Calculated properties

## (101)-oriented α-cristobalite SiO2 with a single-silanol surface concentration of 4.9 × 10¹⁴ cm⁻², C atom (in a molecule with no bond to the surface; bonded to 2 H, N and C; one of 2 alike) of intact adsorbed tetramethylethylenediamine, coverage 0.61 per nm²
HSE06 ΔSCF on r²SCAN+rVV10 geometries results
remark: not checked against measurements
core-level C 1s binding-energy shift (relative to C bonded to 2 H, N and C in gaseous tmeda): 1.03 eV